Computed values

Cu (Fm-3m)
functional: PBE+D3
density of states within about 0.2 eV of the Fermi level: 0.296 states/eV per atom
mean Fermi velocity: 10.94 10⁵ m/s